DFT-r2SCAN run on hexagonal WC, N substituting for C (N_C), 1 out of 18 finished: average DOS within approximately ±0.4 eV of the Fermi level = 0.108 states/eV per atom
PET-OMAD-S (machine-learned potential) run on ordered Si₀.₅Ge₀.₅ [P1, #1], As substituting for Ge (As_Ge) (site 4 of 4), 1 out of 16 finished: energy of substitution = 0.39 eV
MACE-MPA-0 (machine-learned potential) run on InGa₃Al₂P₆ [P3m1, #156], neutral P monovacancy (V_P) (site 3 of 6), 36-atom cell, chemical potentials of the pure elements finished: formation energy E_f = 2.94 eV
PBE+D4 run on NaAuO₂(100) surface [C2/m, #12], 8.9 Å thick film finished: IP = 5.53 eV
PET-OMat-S (machine-learned potential) run on MgPbSSe(11-20) surface [R3m, #160], 6.1 Å thick film finished: γ_surf = 0.52 J/m2
r2SCAN+rVV10 run on TiNi₂AuZn₂(110) surface [P4mm, #99], 6.3 Å thick film (remark: doubtful: it includes the strain energy of another functional's geometry) finished: γ_surf = 1.80 J/m2
DFT-PBEsol run on TiNbO4 [I-4m2], (100) surface, 5.9 Å film finished: avg. NN distance rNN = 1.898 angstrom, slab thickness between the outermost nuclei = 4.521 angstrom, minimum atomic pair distance r_min = 1.795 angstrom
DFT-PBEsol run on PtNiGe₂ [P2₁/m, #11] finished: lattice parameter along the a axis = 5.446 angstrom, cell parameter along the b axis = 3.597 angstrom, cell parameter along the c axis = 6.003 angstrom, mass density = 11.27 g/cm3, avg. NN distance rNN = 2.390 angstrom, β (conventional cell) = 90.11 deg
DFT-PBE run on SrCaSTe [R3m] finished: lattice parameter along the a axis = 4.384 angstrom, cell parameter along the c axis = 21.72 angstrom
AM05 run on NbMoAlC [P-6m2, #187] finished: average DOS within approximately ±0.4 eV of the Fermi level = 0.470 states/eV per atom
DFT-PBEsol run on SnSi₂Ge₃(11-20) surface [P3m1, #156], slab thickness 8.2 Å, H-passivated (remark: doubtful: it includes the strain energy of another functional's geometry) finished: excess energy per unit surface area vs. the bulk and free H₂ molecules = 0.194 J/m2
PW91 run on CaAg₃ [Pm-3m, #221] finished: V/N = 21.1 Å³/atom